| compound | system | method | remark | result |
|---|---|---|---|---|
| SiO₂ on polar-face Al₀.₂₅Ga₀.₇₅N | O atom (bonded to 1 Si at 1.60 Å and 1 Ga at 1.81 Å with an angle of 120°; 3.1 Å from the defect's centre; 1.0 Å into the amorphous SiO2 from the interface at the metal face (0001) of Al0.25Ga0.75N) at a Ga dangling bond (backed by three N) (charge -1; 0.2 Å into the Al0.25Ga0.75N from the interface at the metal face (0001) of Al0.25Ga0.75N) in a stack | r²SCAN ΔSCF on HSE06 geometries | atoms' shifts narrowly missed their lab check; one small model of the interface | ΔBE (O 1s, same atom, with defect minus without) -0.57 eV |
| amorphous In-Ga-Zn oxide (In:Ga:Zn = 1:4:1) | Ga atom (bonded to 4 O; 2.64 Å from the defect) at interstitial H (charge -1; as H on metal; nearest metals Ga at 1.7 Å, Ga at 1.8 Å, Ga at 2.6 Å, Zn at 2.7 Å and In at 3.1 Å) | HSE06 on r²SCAN geometries | such values missed their lab check; a learned potential made the glass; usually not the lowest form at this charge | ⁷¹Ga NMR quadrupolar coupling parameter C_Q 12.1 MHz |
| thermal ALD of Mo on Mo(321) from MoO2(acac)2, then NH3 | doses: 10 Pa for 2 s then 100 Pa for 10 s, with 5 s purges, acac: acetylacetonate | a mean-field microkinetic model on RPBE//rev-vdW-DF2 (worse than guessing on published processes) | this model missed its lab check; every site acts as a step edge in the model; the precursor already loosens a ligand as it lands; the model has no sink for the precursor's carbon, so any that stays limits growth; saturation is unsure, as dense layers rebuild the surface; no growth of Mo, with solid Mo2C favoured; that may be false, as this functional puts deposition too far uphill | net Mo gain per ALD cycle at a substrate temperature of 100 °C 0.00 atoms/nm²; net Mo gain per ALD cycle at a substrate temperature of 300 °C 0.00 atoms/nm²; net Mo gain per ALD cycle at a substrate temperature of 400 °C 0.00 atoms/nm² |
| amorphous In-Ga-O with In:Ga = 1:5 | Ga atom (bonded to 4 O; 3.89 Å from the defect) at interstitial H (charge +1; as a hydroxyl; nearest metals Ga at 2.3 Å, Ga at 2.6 Å, Ga at 2.8 Å, Ga at 2.8 Å and Ga at 2.8 Å) | DFT-r2SCAN | such values missed their lab check; a learned potential made the glass | ⁷¹Ga NMR quadrupolar coupling parameter C_Q 17.3 MHz; electric field gradient asymmetry parameter 0.31 |